ωB97X-D3(BJ) predicts that gaseous LaCl3(OMe2)⁺ (doublet, cation of: trichloro(dimethyl ether)lanthanum) has a maximum Cl-La-O angle of 122 degrees.